Relaxed structures from a DFT study of Pd on Al's site in InAl7N8 (Cm)

They can include metastable forms and reference structures, such as a clean host or a free molecule. Learned potentials proposed many of the starting structures, and made any amorphous part.

A periodic cell (Al27In4N32Pd, charge -1, atomic moments summing to 1.7 μB), relaxed in r2SCAN:
64
Lattice="-5.0701 6.3149 5.4776 5.0701 6.3149 -5.4776 -5.1002 6.3149 -5.4806" pbc="T T T"
Al -0.016 11.033 -8.194
N -0.746 9.48 -7.441
Al -2.639 9.473 -7.317
Pd -2.477 12.632 -7.347
Al -2.639 15.788 -7.317
N -0.316 12.63 -7.236
N -3.009 6.316 -5.479
Al -0.042 6.315 -5.451
N 1.91 6.316 -5.464
In 5.055 6.316 -5.479
N -3.178 9.48 -5.455
In 0.005 9.474 -5.487
N 2.11 9.502 -5.492
In -5.046 12.63 -5.519
N -3.178 15.78 -5.455
Al -5.128 9.481 -5.44
Al -5.128 15.78 -5.44
N -2.988 12.63 -5.22
N -0.706 7.783 -4.505
Al -2.568 7.894 -4.547
Al 2.525 7.912 -4.546
N -5.759 8.008 -4.459
N -5.748 10.949 -4.469
Al -2.536 11.029 -4.476
Al -2.536 14.231 -4.476
N -5.747 14.311 -4.469
N -5.759 17.254 -4.459
N -0.654 11.145 -4.445
N 1.772 4.565 -2.865
N 1.771 8.068 -2.865
Al -0.069 4.739 -2.755
Al -0.07 7.892 -2.756
N -3.166 4.704 -2.737
Al -5.087 7.913 -2.716
N -3.167 7.926 -2.736
Al -5.108 11.03 -2.725
N -3.198 11.013 -2.676
Al -0.011 11.064 -2.709
Al -5.108 14.231 -2.726
N -3.198 14.248 -2.676
N -0.742 6.315 -1.974
N -5.816 9.466 -1.963
N -0.728 12.63 -1.96
N -0.598 3.148 -1.805
Al -2.503 3.168 -1.824
Al -2.649 6.315 -1.819
Al -2.503 9.464 -1.824
N -0.599 9.483 -1.805
Al -7.589 12.63 -1.822
N -5.669 12.631 -1.822
Al -2.619 12.63 -1.834
N -2.961 9.444 -0.014
In -5.065 9.471 -0.01
Al -5.072 6.315 0.086
N -3.122 6.316 0.061
Al -2.545 11.034 0.931
Al -7.637 11.051 0.93
Al -2.521 4.742 0.964
N -5.723 7.8 1.033
Al -2.52 7.889 0.965
N -5.775 11.162 0.973
N -3.17 4.776 2.773
Al -5.08 7.882 2.769
N -3.17 7.856 2.774

A periodic cell (Al27In4N32Pd, charge +1, atomic moments summing to 1.6 μB), relaxed in r2SCAN with forces of up to 0.11 eV/Å left:
64
Lattice="-5.0701 6.3149 5.4776 5.0701 6.3149 -5.4776 -5.1002 6.3149 -5.4806" pbc="T T T"
Al -0.023 10.99 -8.219
N -0.742 9.466 -7.437
Al -2.62 9.426 -7.295
Pd -2.515 12.63 -7.286
N -0.49 12.63 -7.258
Al -2.621 15.835 -7.295
N -2.989 6.316 -5.48
N 1.911 6.316 -5.454
N -3.175 9.47 -5.452
In 0.003 9.47 -5.487
N 2.107 9.492 -5.484
N -3.175 15.791 -5.452
Al -0.045 6.316 -5.449
Al -5.127 9.475 -5.446
Al -5.127 15.785 -5.446
N -2.977 12.63 -5.32
Al 2.542 7.906 -4.575
N -0.688 7.786 -4.483
Al -2.561 7.884 -4.537
N -5.758 8.002 -4.469
N -5.748 10.945 -4.47
Al -2.528 10.993 -4.481
N -0.662 11.148 -4.456
N -5.748 14.315 -4.47
Al -2.528 14.268 -4.481
N -5.758 17.259 -4.469
N 1.834 4.607 -2.808
N 1.835 8.024 -2.807
N -3.188 4.726 -2.719
Al -0.071 4.733 -2.743
N -3.188 7.906 -2.719
Al -0.07 7.898 -2.743
Al -5.094 7.956 -2.742
Al -5.107 11.041 -2.723
N -3.195 11.026 -2.701
Al -0.018 11.07 -2.712
Al -5.107 14.22 -2.723
N -3.195 14.235 -2.701
N -0.705 6.315 -1.97
N -5.812 9.479 -1.959
N -0.728 12.63 -1.961
Al -2.509 3.163 -1.824
N -0.593 3.155 -1.813
Al -2.604 6.315 -1.823
Al -2.509 9.468 -1.824
N -0.593 9.476 -1.813
Al -7.585 12.63 -1.827
N -5.668 12.63 -1.82
Al -2.612 12.63 -1.83
N -3.144 6.316 0.03
In -0.004 6.315 -0.008
In -5.067 9.476 -0.009
N -2.963 9.454 -0.007
Al -5.074 6.315 0.108
Al -2.529 11.04 0.903
Al -7.631 11.062 0.941
Al -2.531 4.738 0.959
N -5.732 7.798 1.022
Al -2.531 7.893 0.959
N -5.758 11.16 0.995
N -3.176 4.773 2.762
Al -5.088 7.876 2.766
N -3.176 7.859 2.762
In -5.063 6.315 5.464

A periodic cell (Al27In4N32Pd, charge +3), relaxed in r2SCAN with forces of up to 0.10 eV/Å left:
64
Lattice="-5.0701 6.3149 5.4776 5.0701 6.3149 -5.4776 -5.1002 6.3149 -5.4806" pbc="T T T"
Al -0.001 10.964 -8.249
N -0.733 9.466 -7.444
Al -2.595 9.397 -7.27
Pd -2.515 12.629 -7.347
N -0.518 12.63 -7.289
Al -0.037 6.315 -5.462
N 1.916 6.315 -5.469
N -3.172 9.46 -5.459
In 0.005 9.471 -5.493
N 2.11 9.478 -5.482
N -2.985 12.63 -5.461
N -3.172 15.8 -5.459
Al 2.565 7.887 -4.617
N -0.664 7.784 -4.48
Al -2.549 7.882 -4.537
N -5.751 7.995 -4.482
N -5.744 10.937 -4.476
Al -2.522 10.965 -4.502
N -0.671 11.15 -4.471
N -5.744 14.323 -4.476
Al -2.522 14.295 -4.502
N -5.751 17.266 -4.482
N 1.856 4.698 -2.756
N 1.856 7.932 -2.757
Al -5.071 7.981 -2.771
N -3.18 4.722 -2.719
Al -0.118 4.744 -2.726
N -3.18 7.909 -2.719
Al -0.117 7.886 -2.726
Al -5.101 11.048 -2.73
N -3.188 11.038 -2.731
Al -0.021 11.07 -2.724
Al -5.101 14.212 -2.731
N -3.188 14.223 -2.731
N -0.723 6.315 -1.954
N -5.803 9.479 -1.967
N -0.716 12.63 -1.971
Al -2.505 3.152 -1.833
N -0.582 3.155 -1.821
Al -2.615 6.315 -1.824
Al -7.665 9.547 -1.792
Al -2.505 9.479 -1.834
N -0.582 9.475 -1.821
Al -7.571 12.63 -1.836
N -5.663 12.63 -1.829
Al -2.599 12.63 -1.848
Al -0.022 3.156 0.025
N -3.152 6.315 0.024
In -0.048 6.315 0.002
In -5.065 9.474 -0.016
N -2.961 9.467 -0.004
Al -0.023 9.474 0.024
N -8.034 12.63 -0.008
Al -5.069 6.315 0.116
Al -2.529 4.733 0.946
Al -2.529 7.898 0.947
Al -7.62 11.063 0.941
Al -2.505 11.058 0.86
N -5.741 7.795 1.007
N -5.735 11.161 0.998
N -3.175 4.756 2.747
N -3.175 7.874 2.747
Al -5.091 7.875 2.754
In -5.04 6.316 5.447

A periodic cell (Al27In4N32Pd, charge -3), relaxed in r2SCAN with forces of up to 0.10 eV/Å left:
64
Lattice="-5.0701 6.3149 5.4776 5.0701 6.3149 -5.4776 -5.1002 6.3149 -5.4806" pbc="T T T"
Al -0.058 11.047 -8.181
Pd -2.183 12.616 -7.629
N -0.728 9.453 -7.434
Al -2.628 9.505 -7.315
Al -2.629 15.758 -7.315
N -3.01 6.316 -5.469
Al -0.034 6.316 -5.451
N 1.907 6.316 -5.474
In 5.05 6.316 -5.457
Al -5.112 9.495 -5.452
N -3.168 9.486 -5.456
In 0.03 9.473 -5.479
N 2.13 9.49 -5.476
Al -5.111 15.765 -5.453
N -3.167 15.775 -5.456
N -2.998 12.631 -5.246
N -0.711 7.781 -4.517
Al -2.569 7.907 -4.542
Al 2.546 7.87 -4.462
N -5.727 8.037 -4.48
N -5.728 10.957 -4.472
Al -2.536 11.06 -4.506
Al -2.537 14.201 -4.505
N -5.728 14.303 -4.473
N -5.726 17.223 -4.482
N -0.644 11.145 -4.43
N 1.701 4.478 -2.867
N 1.706 8.149 -2.864
N -3.165 4.655 -2.756
Al -0.091 4.744 -2.75
N -3.163 7.977 -2.757
Al -5.122 7.902 -2.704
Al -0.088 7.886 -2.75
Al -5.089 11.038 -2.732
N -3.184 11.024 -2.68
Al 0.006 11.057 -2.696
Al -5.089 14.222 -2.733
N -3.185 14.237 -2.679
N -0.821 6.316 -1.986
N -5.799 9.492 -1.956
N -0.714 12.631 -1.952
N -0.614 3.139 -1.797
Al -2.506 3.156 -1.818
Al -2.808 6.316 -1.815
Al -2.504 9.476 -1.818
N -0.612 9.493 -1.798
Al -7.584 12.631 -1.812
N -5.664 12.63 -1.823
Al -2.608 12.631 -1.831
N -5.077 6.319 -1.729
In 0.083 6.315 -0.099
In -5.04 9.474 0
N -2.94 9.456 0
Al -5.054 6.317 0.105
N -3.094 6.316 0.126
Al -7.641 11.039 0.936
Al -2.499 4.734 0.984
N -5.715 7.803 1.047
Al -2.499 7.898 0.984
Al -2.523 11.076 1.015
N -5.784 11.165 0.96
N -3.154 4.781 2.796
Al -5.065 7.891 2.782
N -3.155 7.851 2.796

A periodic cell (Al27In4N32Pd, charge -2, atomic moments summing to 0.9 μB), relaxed in r2SCAN with forces of up to 0.12 eV/Å left:
64
Lattice="-5.0701 6.3149 5.4776 5.0701 6.3149 -5.4776 -5.1002 6.3149 -5.4806" pbc="T T T"
Al -0.028 11.037 -8.179
N -0.738 9.467 -7.438
Al -2.638 9.487 -7.323
Pd -2.414 12.635 -7.333
Al -2.638 15.773 -7.323
N -0.23 12.63 -7.235
N -3.017 6.316 -5.476
N 1.909 6.316 -5.461
In 5.045 6.315 -5.467
N -3.183 9.475 -5.455
In 0.011 9.475 -5.483
N 2.112 9.512 -5.503
In -5.039 12.63 -5.539
N -3.183 15.786 -5.454
Al -0.041 6.315 -5.45
Al -5.132 9.48 -5.439
Al -5.132 15.781 -5.439
N -3.004 12.63 -5.201
N -0.714 7.782 -4.512
Al -2.573 7.896 -4.547
Al 2.515 7.922 -4.528
N -5.762 8.011 -4.454
N -5.748 10.952 -4.47
Al -2.539 11.033 -4.492
Al -2.539 14.227 -4.492
N -5.747 14.309 -4.47
N -5.763 17.25 -4.454
N -0.653 11.146 -4.441
N 1.738 4.478 -2.897
N 1.737 8.154 -2.898
Al -0.061 4.729 -2.759
Al -0.061 7.902 -2.76
N -3.165 4.695 -2.745
Al -5.098 7.909 -2.701
N -3.165 7.936 -2.745
Al -5.103 11.033 -2.729
N -3.196 11.016 -2.678
Al -0.003 11.061 -2.706
Al -5.103 14.227 -2.729
N -3.196 14.245 -2.679
N -0.755 6.315 -1.987
N -5.808 9.479 -1.961
N -0.725 12.63 -1.956
N -0.609 3.139 -1.797
Al -2.505 3.166 -1.829
Al -2.677 6.315 -1.822
Al -2.505 9.465 -1.829
N -0.609 9.492 -1.797
Al -7.587 12.63 -1.817
N -5.665 12.63 -1.822
Al -2.617 12.63 -1.835
N -2.958 9.434 -0.025
In -5.059 9.471 -0.006
Al -5.073 6.315 0.08
N -3.114 6.316 0.072
Al -7.643 11.05 0.93
Al -2.521 4.742 0.973
N -5.723 7.8 1.036
Al -2.521 7.889 0.973
Al -2.555 11.024 0.951
N -5.784 11.164 0.966
N -3.164 4.788 2.784
N -3.164 7.843 2.784
Al -5.073 7.885 2.771

A periodic cell (Al27In4N32Pd, atomic moments summing to 2.4 μB), relaxed in r2SCAN:
64
Lattice="-5.0701 6.3149 5.4776 5.0701 6.3149 -5.4776 -5.1002 6.3149 -5.4806" pbc="T T T"
Al -0.006 11.015 -8.209
N -0.739 9.475 -7.439
Al -2.624 9.438 -7.301
Pd -2.509 12.63 -7.346
N -0.375 12.63 -7.275
Al -2.625 15.823 -7.301
N -2.992 6.316 -5.476
N -3.175 9.473 -5.453
In 0 9.477 -5.487
N 2.104 9.495 -5.486
N -3.175 15.788 -5.453
Al -0.039 6.315 -5.445
N 1.914 6.316 -5.448
Al -5.127 9.476 -5.443
Al -5.127 15.785 -5.443
N -3.027 12.63 -5.293
Al 2.537 7.914 -4.556
N -0.686 7.787 -4.489
Al -2.555 7.892 -4.538
N -5.756 8.004 -4.463
N -5.756 10.939 -4.464
Al -2.545 11.022 -4.489
N -0.667 11.156 -4.457
Al -2.545 14.239 -4.489
N -5.755 14.321 -4.464
N -5.756 17.257 -4.463
N 1.812 4.585 -2.816
N 1.812 8.047 -2.815
N -3.166 4.709 -2.729
Al -0.069 4.734 -2.74
Al -5.076 7.931 -2.731
N -3.166 7.923 -2.729
Al -0.069 7.897 -2.74
Al -5.108 11.036 -2.723
N -3.196 11.025 -2.691
Al -0.021 11.071 -2.715
Al -5.107 14.225 -2.723
N -3.196 14.235 -2.691
N -0.724 6.316 -1.973
N -5.81 9.471 -1.961
N -0.729 12.63 -1.957
N -0.596 3.147 -1.808
Al -2.505 3.16 -1.824
Al -2.626 6.316 -1.827
Al -2.505 9.471 -1.825
N -0.596 9.484 -1.808
Al -7.587 12.63 -1.823
N -5.669 12.63 -1.818
Al -2.615 12.63 -1.826
N -3.132 6.316 0.043
In -0.009 6.315 -0.014
In -5.07 9.469 -0.009
N -2.966 9.451 -0.008
Al -5.075 6.315 0.075
Al -2.533 11.032 0.921
Al -7.625 11.055 0.94
Al -2.529 4.739 0.962
N -5.737 7.79 1.02
Al -2.529 7.893 0.963
N -5.757 11.159 0.989
N -3.177 4.776 2.768
Al -5.091 7.875 2.763
N -3.177 7.856 2.768
In -5.068 6.315 5.472

A periodic cell (Al27In4N32Pd, charge +2, atomic moments summing to 0.8 μB), relaxed in r2SCAN with forces of up to 0.11 eV/Å left:
64
Lattice="-5.0701 6.3149 5.4776 5.0701 6.3149 -5.4776 -5.1002 6.3149 -5.4806" pbc="T T T"
Al -0.015 10.981 -8.229
N -0.743 9.472 -7.437
Al -2.61 9.424 -7.277
Pd -2.526 12.63 -7.305
Al -2.611 15.837 -7.277
N -0.515 12.63 -7.249
N -2.983 6.316 -5.481
Al -0.046 6.315 -5.455
N 1.909 6.316 -5.467
N -3.174 9.473 -5.451
In 0.003 9.47 -5.486
N 2.108 9.483 -5.476
N -3.175 15.788 -5.451
Al -5.125 9.476 -5.446
N -2.966 12.63 -5.353
Al -5.125 15.785 -5.446
Al 2.554 7.889 -4.603
N -0.684 7.784 -4.482
Al -2.56 7.883 -4.537
N -5.756 7.998 -4.472
N -5.747 10.943 -4.47
Al -2.523 10.982 -4.474
N -0.664 11.145 -4.452
N -5.747 14.318 -4.47
Al -2.523 14.279 -4.474
N -5.756 17.263 -4.472
N 1.841 4.693 -2.795
N 1.842 7.938 -2.795
Al -5.085 7.965 -2.752
N -3.188 4.725 -2.715
Al -0.104 4.749 -2.737
N -3.188 7.906 -2.715
Al -0.104 7.882 -2.737
Al -5.108 11.042 -2.723
N -3.194 11.026 -2.704
Al -0.021 11.067 -2.71
Al -5.108 14.219 -2.723
N -3.194 14.235 -2.704
N -0.722 6.316 -1.952
N -5.813 9.474 -1.96
N -0.724 12.63 -1.963
Al -2.508 3.161 -1.823
N -0.585 3.163 -1.814
Al -2.615 6.315 -1.814
Al -2.508 9.47 -1.823
N -0.585 9.468 -1.814
Al -7.58 12.63 -1.825
N -5.669 12.631 -1.823
Al -2.609 12.63 -1.837
N -3.153 6.316 0.036
In -0.014 6.315 0.002
In -5.067 9.476 -0.009
N -2.962 9.463 0.001
Al -5.077 6.315 0.126
Al -7.63 11.063 0.94
Al -2.517 11.057 0.875
Al -2.53 4.735 0.956
N -5.734 7.801 1.025
Al -2.53 7.896 0.956
N -5.754 11.161 0.996
N -3.177 4.757 2.758
Al -5.091 7.879 2.768
N -3.177 7.874 2.758
In -5.053 6.316 5.457

A periodic cell (Al27In4N32Pd, charge -1), relaxed in r2SCAN with forces of up to 0.22 eV/Å left:
64
Lattice="-5.0701 6.3149 5.4776 5.0701 6.3149 -5.4776 -5.1002 6.3149 -5.4806" pbc="T T T"
Al -0.044 11.048 -8.196
N -0.754 9.477 -7.445
Al -2.658 9.501 -7.319
Al -2.539 12.638 -7.295
N -0.624 12.63 -7.286
Al -2.658 15.807 -7.3
N -3.298 9.705 -5.593
N 1.919 6.32 -5.47
In -0.106 9.408 -5.458
N 2.051 9.457 -5.484
In -5.092 12.613 -5.461
N -2.99 12.673 -5.466
Al -0.053 12.616 -5.44
Al -5.129 15.799 -5.432
N -3.192 15.771 -5.447
Al 2.523 7.893 -4.527
N -5.745 8.016 -4.456
N -5.811 10.942 -4.458
Al -2.586 11.057 -4.542
N -0.7 11.144 -4.471
Al -2.553 14.221 -4.522
N -5.768 14.323 -4.472
N -5.741 17.289 -4.471
Pd -2.648 7.667 -4.374
N -0.558 7.669 -4.425
N -3.202 4.734 -2.715
Al -0.024 4.756 -2.722
N 1.888 4.795 -2.742
Al -5.134 7.941 -2.676
Al -0.023 7.858 -2.679
N 1.895 7.885 -2.705
Al -5.115 11.03 -2.736
N -3.201 11.054 -2.713
Al -0.039 11.068 -2.732
Al -5.112 14.238 -2.733
N -3.202 14.239 -2.722
N -3.275 7.989 -2.373
N -0.729 12.634 -1.961
N -0.727 6.301 -1.925
N -5.851 9.505 -1.946
Al -7.577 12.615 -1.948
N -5.658 12.634 -1.855
Al -2.536 3.164 -1.83
N -0.628 3.155 -1.836
Al -2.616 6.333 -1.801
Al -2.503 9.528 -1.772
N -0.584 9.481 -1.803
Al -2.618 12.646 -1.836
N -8.014 12.419 -0.208
Al -0.031 3.194 0.016
In -5.053 9.448 -0.018
Al -5.104 12.57 0.008
In -10.104 12.653 -0.025
N -3.178 6.301 0.056
N -2.952 9.522 0.061
Al -2.578 4.713 0.934
Al -2.546 7.908 0.94
N -5.747 7.777 1.007
Al -7.598 11.026 0.951
N -5.73 11.118 1.01
Al -2.522 11.091 0.963
N -3.21 4.734 2.716
Al -5.104 7.882 2.749
N -3.189 7.89 2.738

A periodic cell (Al27In4N32Pd, charge -1, atomic moments summing to 1.7 μB), relaxed in r2SCAN with forces of up to 0.15 eV/Å left:
64
Lattice="-5.0701 6.3149 5.4776 5.0701 6.3149 -5.4776 -5.1002 6.3149 -5.4806" pbc="T T T"
Al -0.047 11.043 -8.206
N -0.752 9.475 -7.454
Al -2.645 9.488 -7.327
Al -2.539 12.626 -7.289
N -0.632 12.614 -7.282
Al -2.657 15.798 -7.295
N -3.272 9.665 -5.561
In -5.043 6.34 -5.487
N 1.924 6.306 -5.47
In -0.05 9.465 -5.489
N 2.086 9.467 -5.49
N -3.001 12.652 -5.461
Al -0.051 12.622 -5.437
Al -5.135 15.794 -5.435
N -3.194 15.753 -5.442
N -0.472 7.742 -4.475
Al 2.506 7.888 -4.528
N -5.769 8.012 -4.456
N -5.792 10.948 -4.466
Al -2.576 11.062 -4.522
N -0.699 11.157 -4.466
Al -2.559 14.208 -4.523
N -5.77 14.319 -4.469
N -5.751 17.279 -4.471
Pd -2.62 7.88 -4.449
N -3.201 4.731 -2.718
Al -0.032 4.761 -2.733
N 1.88 4.78 -2.728
Al -5.15 7.927 -2.681
Al -0.013 7.873 -2.707
N 1.904 7.875 -2.695
Al -5.117 11.03 -2.735
N -3.201 11.04 -2.707
Al -0.035 11.066 -2.728
Al -5.114 14.226 -2.729
N -3.2 14.232 -2.718
N -3.318 7.956 -2.379
N -0.743 6.317 -1.954
N -0.729 12.632 -1.961
N -5.854 9.503 -1.947
Al -7.587 12.601 -1.899
N -5.665 12.626 -1.851
Al -2.526 3.164 -1.833
N -0.613 3.16 -1.835
Al -2.635 6.324 -1.786
Al -2.514 9.495 -1.779
N -0.59 9.475 -1.808
Al -2.613 12.634 -1.829
N -8.051 12.409 -0.163
Al -0.058 3.178 0.025
In -0.005 6.31 -0.001
In -5.055 9.456 -0.021
Al -5.106 12.594 0.004
N -3.176 6.296 0.066
N -2.954 9.507 0.064
Al -2.563 4.713 0.945
Al -7.614 11.013 0.941
N -5.75 7.781 1.008
Al -2.547 7.899 0.954
N -5.739 11.135 1.003
Al -2.527 11.082 0.963
N -3.206 4.726 2.721
Al -5.103 7.877 2.752
N -3.189 7.877 2.757

A periodic cell (Al27In4N32Pd, charge +1, atomic moments summing to 1.6 μB), relaxed in r2SCAN with forces of up to 0.13 eV/Å left:
64
Lattice="-5.0701 6.3149 5.4776 5.0701 6.3149 -5.4776 -5.1002 6.3149 -5.4806" pbc="T T T"
Al -0.035 11.04 -8.198
Al -2.621 9.492 -7.357
N -0.736 9.47 -7.438
Al -2.526 12.631 -7.301
N -0.606 12.627 -7.288
Al -2.635 15.795 -7.3
N 1.917 6.319 -5.456
In -0.009 9.472 -5.492
N 2.1 9.463 -5.468
N -3.253 9.64 -5.545
In -5.091 12.628 -5.468
N -2.986 12.654 -5.475
Al -0.041 12.627 -5.436
Al -5.123 15.788 -5.432
N -3.176 15.782 -5.45
N -0.606 7.724 -4.454
Pd -2.594 7.892 -4.528
Al 2.545 7.888 -4.522
N -5.724 8.005 -4.464
N -5.781 10.947 -4.46
Al -2.546 11.103 -4.508
N -0.673 11.147 -4.464
Al -2.547 14.214 -4.519
N -5.76 14.321 -4.465
N -5.748 17.267 -4.466
N -3.19 4.724 -2.71
Al -0.016 4.754 -2.721
N 1.895 4.774 -2.726
Al -5.146 7.915 -2.693
Al -0.012 7.868 -2.662
N 1.894 7.88 -2.718
Al -5.105 11.026 -2.73
N -3.188 11.04 -2.712
Al -0.019 11.069 -2.721
Al -5.097 14.228 -2.731
N -3.189 14.232 -2.717
N -3.223 7.933 -2.531
N -5.821 9.482 -1.953
N -0.719 12.631 -1.959
N -0.722 6.306 -1.943
Al -7.561 12.626 -1.907
Al -2.514 3.153 -1.829
N -0.6 3.158 -1.825
Al -2.597 6.284 -1.784
Al -2.484 9.524 -1.782
N -0.577 9.477 -1.809
N -5.655 12.628 -1.835
Al -2.61 12.643 -1.831
N -8.027 12.502 -0.087
Al -0.082 3.185 0.019
N -3.165 6.31 0.047
In -5.066 9.448 -0.008
N -2.96 9.488 0.03
Al -5.09 12.562 -0.002
Al -2.551 4.732 0.957
N -5.743 7.776 1.016
Al -2.535 7.899 0.951
Al -7.589 10.995 0.981
N -5.727 11.137 1.013
Al -2.531 11.065 0.959
N -3.182 4.749 2.758
Al -5.093 7.878 2.754
N -3.174 7.882 2.762
In -5.058 6.31 5.463

A periodic cell (Al27In4N32Pd, charge +3), relaxed in r2SCAN with forces of up to 0.12 eV/Å left:
64
Lattice="-5.0701 6.3149 5.4776 5.0701 6.3149 -5.4776 -5.1002 6.3149 -5.4806" pbc="T T T"
Al -0.033 11.025 -8.192
Al -2.591 9.469 -7.388
N -0.724 9.454 -7.424
Al -2.518 12.616 -7.298
N -0.594 12.616 -7.285
Al -2.621 15.784 -7.294
In 0.033 9.5 -5.502
N 2.121 9.454 -5.451
N -3.212 9.565 -5.483
In -5.09 12.624 -5.467
N -2.983 12.627 -5.471
N 1.904 6.31 -5.441
Al -0.031 12.629 -5.435
Al -5.123 15.774 -5.424
N -3.17 15.784 -5.446
N -0.687 7.744 -4.452
Pd -2.613 7.937 -4.544
Al 2.542 7.874 -4.509
N -5.728 7.982 -4.468
N -5.765 10.94 -4.458
Al -2.508 11.129 -4.463
N -0.648 11.143 -4.453
Al -2.542 14.204 -4.505
N -5.755 14.309 -4.458
N -5.76 17.241 -4.453
N -3.19 4.697 -2.693
Al -0.008 4.744 -2.713
N 1.9 4.752 -2.707
Al -5.18 7.888 -2.703
N 1.892 7.869 -2.711
Al -5.098 11.017 -2.724
N -3.182 11.032 -2.702
Al -0.002 11.064 -2.708
Al -5.089 14.213 -2.728
N -3.184 14.219 -2.707
N -3.202 7.9 -2.639
Al -0.003 7.874 -2.63
N -5.802 9.463 -1.955
N -0.716 12.622 -1.955
N -0.715 6.301 -1.949
Al -7.548 12.629 -1.901
Al -2.505 3.131 -1.821
N -0.585 3.15 -1.816
Al -2.576 6.229 -1.777
Al -2.462 9.54 -1.78
N -0.571 9.474 -1.804
N -5.658 12.616 -1.822
Al -2.611 12.638 -1.819
Al -0.135 3.166 0.025
N -3.156 6.309 0.037
In -5.078 9.44 0
N -2.97 9.46 0.013
Al -5.087 12.54 -0.015
N -8.053 12.557 -0.003
In -0.041 12.593 -0.008
Al -2.54 4.734 0.972
N -5.744 7.769 1.024
Al -2.526 7.884 0.952
Al -7.588 10.968 1.022
Al -2.542 11.043 0.963
N -5.732 11.139 1.02
N -3.166 4.749 2.784
Al -5.087 7.869 2.76
N -3.169 7.869 2.772

A periodic cell (Al27In4N32Pd, charge -3), relaxed in r2SCAN with forces of up to 0.14 eV/Å left:
64
Lattice="-5.0701 6.3149 5.4776 5.0701 6.3149 -5.4776 -5.1002 6.3149 -5.4806" pbc="T T T"
Al -0.036 11.033 -8.213
N -0.757 9.471 -7.496
Al -2.663 9.478 -7.328
Al 2.519 9.468 -7.309
Al -2.525 12.599 -7.27
N -0.631 12.583 -7.281
Al -2.63 15.79 -7.265
N -3.405 9.767 -5.668
In -5.023 6.399 -5.45
In -0.163 9.438 -5.481
N 2.038 9.495 -5.514
In -5.071 12.579 -5.475
Al -0.031 12.623 -5.45
N -2.973 12.624 -5.435
N -3.178 15.746 -5.418
Al -5.115 15.788 -5.433
Al 2.251 7.856 -4.521
N -5.903 8.01 -4.458
Pd -2.29 8.231 -4.5
N -5.826 10.941 -4.453
Al -2.557 10.967 -4.525
N -0.663 11.196 -4.454
Al -2.546 14.192 -4.523
N -5.747 14.294 -4.478
N -5.721 17.273 -4.48
N 0.037 7.679 -4.441
N 1.886 4.774 -2.776
N -3.199 4.715 -2.722
Al -0.028 4.751 -2.748
Al -5.173 7.907 -2.723
Al 0.022 7.858 -2.667
Al -5.12 11.022 -2.74
N -3.214 11.028 -2.72
Al -0.015 11.059 -2.717
Al -5.11 14.212 -2.729
N -3.197 14.205 -2.719
N 1.946 7.862 -2.579
N -3.362 7.88 -2.416
N -0.702 12.628 -1.959
N -0.648 3.147 -1.865
N -0.74 6.295 -1.941
Al -2.504 9.419 -1.898
N -5.833 9.498 -1.942
Al -2.639 6.318 -1.819
N -0.564 9.468 -1.794
Al -7.599 12.609 -1.838
N -5.67 12.618 -1.846
Al -2.582 12.597 -1.85
N -8.06 12.439 -0.107
N -3.096 12.516 -0.056
Al -0.121 3.157 0.023
In -5.012 9.445 -0.032
N -2.915 9.463 0.012
Al -5.058 12.55 -0.007
N -3.164 6.287 0.059
Al -2.591 4.699 0.946
Al -2.526 7.874 0.936
Al -7.621 11.038 0.94
Al -2.486 11.042 0.923
N -5.736 7.783 0.995
N -5.739 11.115 0.988
N -3.191 4.716 2.744
Al -5.102 7.871 2.744
N -3.187 7.867 2.736

A periodic cell (Al27In4N32Pd, charge -2, atomic moments summing to 0.8 μB), relaxed in r2SCAN with forces of up to 0.15 eV/Å left:
64
Lattice="-5.0701 6.3149 5.4776 5.0701 6.3149 -5.4776 -5.1002 6.3149 -5.4806" pbc="T T T"
Al -0.036 11.035 -8.208
N -0.744 9.47 -7.464
Al -2.652 9.487 -7.322
Al -2.525 12.614 -7.293
N -0.623 12.599 -7.286
Al -2.634 15.788 -7.286
N -3.396 9.809 -5.654
In -5.006 6.363 -5.466
In -0.088 9.408 -5.47
N 2.069 9.459 -5.489
In -5.081 12.59 -5.466
N -2.981 12.666 -5.461
Al -0.042 12.605 -5.447
Al -5.123 15.785 -5.438
N -3.182 15.753 -5.436
Pd -2.428 8.128 -4.678
Al 2.474 7.869 -4.522
N -5.802 8.008 -4.458
Al -2.579 11.048 -4.539
N -0.687 11.146 -4.466
Al -2.546 14.209 -4.522
N -5.757 14.303 -4.472
N -5.729 17.272 -4.478
N -0.341 7.654 -4.421
N -5.826 10.943 -4.445
N 1.893 4.778 -2.765
N -3.195 4.713 -2.716
Al -0.02 4.742 -2.732
Al 0.014 7.839 -2.674
Al -5.115 7.909 -2.708
N 1.929 7.868 -2.668
Al -5.116 11.016 -2.733
N -3.199 11.028 -2.717
Al -0.028 11.05 -2.721
Al -5.109 14.214 -2.727
N -3.197 14.212 -2.719
N -3.295 7.908 -2.432
N -0.712 12.618 -1.954
N -0.638 3.138 -1.853
N -0.728 6.284 -1.928
N -5.831 9.483 -1.948
Al -7.584 12.607 -1.861
Al -2.538 3.15 -1.833
Al -2.625 6.319 -1.813
Al -2.51 9.445 -1.829
N -0.577 9.454 -1.808
N -5.657 12.614 -1.844
Al -2.595 12.613 -1.836
N -8.034 12.427 -0.12
Al -0.1 3.181 0.018
In -5.03 9.43 -0.026
N -2.931 9.483 0.038
Al -5.076 12.55 0.011
N -3.119 12.589 -0.012
N -3.172 6.284 0.059
Al -2.535 7.88 0.945
Al -7.603 11.022 0.95
Al -2.501 11.062 0.941
Al -2.585 4.706 0.952
N -5.738 7.764 1.005
N -5.728 11.097 1.001
N -3.2 4.72 2.741
N -3.185 7.87 2.748
Al -5.099 7.863 2.75
